Computed values

Formula & Symmetry & Case & Method & Remark & Result \\
\hline
MnCo2 & P-3m1 & (0001) surface, 5.9 Å film & DFT-PBE & doubtful & N(E) within ~0.2 eV of E_F 1.633 states/eV per atom \\
chalcopyrite AgGaSe2 (110) & I-42d & 6.4 Å slab & HSE06@PBE & - & CBM depth below vacuum 4.02 eV \\